With r²SCAN, we obtain for NbSiC2 (P3m1) (+2.4% [0001] uniaxial strain) an average volume per atom of 12.4 Å³ per atom. With PBEsol, we obtain for In2Ga3PAs4 (R3m) (2 GPa) an average volume per atom of 23.6 Å³ per atom.